Computed values

DFT (PBEsol) gives ordered ScAl0.5Ga0.5WO6 (P-3) a formation energy of -2.6 eV per atom.
DFT (PBEsol) gives Ti2GaN (R-3m) a formation energy of -1.3 eV per atom.
DFT (PBEsol) predicts that TiZrGe (Pmm2) has a formation energy of -0.7 eV per atom.
TPSS gives Sc2Co3Al (R-3m) (remark: doubtful: it includes the strain energy of another functional's geometry) a formation energy of -0.4 eV per atom.
r2SCAN meta-GGA gives GaAl2BN4 (R3m) a formation energy of -1.0 eV per atom.
DFT-LDA predicts that Ca2FeO3 (Immm) has a formation energy of -2.9 eV per atom.
r2SCAN meta-GGA gives ordered Rb1.5K0.5Se (P-4m2) a formation energy of -1.3 eV per atom.
DFT (PBEsol) predicts that CaIn2O4 (Fd-3m) has a formation energy of -2.1 eV per atom.
r2SCAN meta-GGA gives KInS (Cmcm) a formation energy of -1.0 eV per atom.
vdW-DF-C09 predicts that ZnCrF6 (R-3) (remark: doubtful: it includes the strain energy of another functional's geometry) has a formation energy of -2.5 eV per atom.
DFT (PBEsol) gives LaY3Ni4 (Cm) a formation energy of -0.4 eV per atom.
DFT (PBEsol) gives Zr3C2 (R-3m) a formation energy of -0.8 eV per atom.
HSE06 hybrid DFT predicts that VAg (P4/nmm) has a formation energy of 0.3 eV per atom.
r2SCAN meta-GGA gives MgCa2F6 (P-31m) a formation energy of -4.0 eV per atom.
MACE-MPA-0 (machine-learned potential) predicts that MgCdZnO3 (P3m1) has a formation energy of -1.8 eV per atom.
HSE06 hybrid DFT predicts that HfRuIrAl (F-43m) (remark: doubtful: it includes the strain energy of another functional's geometry) has a formation energy of -1.2 eV per atom.
DFT (PBEsol) predicts that Sr2CdO3 (I4/mmm) has a formation energy of -2.2 eV per atom.
PET-OMat-S (machine-learned potential) gives Cu2HgGeS3Te (Cm) a formation energy of -0.2 eV per atom.
PET-OMAD-S (machine-learned potential) gives KNaTeCl6 (P312) a formation energy of -1.2 eV per atom.
RPA@r2SCAN predicts that PtPdAl2 (Fm-3m) has a formation energy of -1.0 eV per atom.
RPA@r2SCAN predicts that ordered SnS1.5Se0.5 (Pm) has a formation energy of -0.6 eV per atom.
DFT-LDA gives ZrTi5O3 (P31m) a formation energy of -2.1 eV per atom.
TPSS gives Co4Hf3V (Im-3m) (remark: doubtful: it includes the strain energy of another functional's geometry) a formation energy of -0.3 eV per atom.
optB88-vdW gives LuNi4Ga (F-43m) a formation energy of -0.4 eV per atom.
When AuCu (phase not stated) is measured, the formation enthalpy is -4.46 kcal/mol (298.15 K). r2SCAN meta-GGA predicts that L11 AuCu has a formation energy of 0.0 eV per atom.
r2SCAN+SOC gives Na2CuAsTe4 (I-42m) (remark: doubtful: it includes the strain energy of another functional's geometry) a formation energy of -0.3 eV per atom.
HSE06 hybrid DFT gives CsLiHgSe2 (I-4m2) a formation energy of -1.0 eV per atom.
HSE06 hybrid DFT gives Nb3Mo5 (P4mm) (remark: doubtful: it includes the strain energy of another functional's geometry) a formation energy of -0.1 eV per atom.
r2SCAN+D3(BJ) gives Hf4ZrS6Se4 (P3m1) a formation energy of -1.8 eV per atom.
LAK predicts that Ca2Au3Si (Pmm2) (remark: doubtful: it includes the strain energy of another functional's geometry) has a formation energy of -0.7 eV per atom.
DFT (PBEsol) predicts that BeCdHgS3 (P3m1) has a formation energy of -0.5 eV per atom.
HSE06 hybrid DFT predicts that ordered YIn0.5Ga0.5N2 (Amm2) has a formation energy of -0.8 eV per atom.